First-principles data

MnHgSe2 (Cm) by LDA+U -> maximum site-projected spin moment 4.465 μB